PET-OMat-S (machine-learned potential) run on Ni2GeSi(010) surface in No. 26, 11.2 Å film finished: surface energy = 1.79 J/m²
CHGNet 0.3.0 (machine-learned potential) run on PtGe2 (platinum digermanide) in No. 58, (100)-oriented surface, 14.6 Å film finished: surface energy = 0.81 J/m²
optB88-vdW run on SrRuO3 in Cmcm, neutral Sr vacancy, 30-atom cell finished: density of states within about 0.4 eV of the Fermi level = 0.685 states/eV per atom
HSE06@PBE run on Mg2OsH6 in Fm-3m finished: calculated band gap = 4.62 eV
MACE-MPA-0 (machine-learned potential) run on Sb2AsS2 in No. 12, neutral S-on-As antisite (S_{As}), 30-atom cell, from the pure elements (remark: doubtful: it includes the strain energy of another functional's geometry) finished: defect formation energy = -0.06 eV
SevenNet-0 (machine-learned potential) run on In4S3 in No. 58 finished: bulk modulus = 25 GPa
PBE0+D3(BJ)-ATM run on Sn3ZrLa2K2O12 in No. 107 finished: calculated band gap = 4.81 eV
PET-OMat-S (machine-learned potential) run on CuO (cupric oxide) in No. 131, (101)-oriented surface, 5.1 Å film finished: surface energy = 0.55 J/m²
DFT-r2SCAN run on NiCoCs2Cl6 in No. 164, neutral Cs self-interstitial (Cs_{i}), 30-atom cell finished: net spin moment of the cell = 14 μB, largest spin moment on one atom = 2.505 μB
DFT-PBEsol run on B20 manganese monosilicide(001) surface, 6.7 Å film finished: density of states within about 0.2 eV of the Fermi level = 0.603 states/eV per atom, spin polarisation near the Fermi level = -38.20 %, largest spin moment on one atom = 2.698 μB
DFT-PBEsol run on WSeTe, neutral Se vacancy in a sheet, 36-atom cell (remark: doubtful) finished: electron affinity = 4.18 eV
DFT-r2SCAN run on TaCu3Se3S in No. 160 finished: energy of formation = -0.64 eV per atom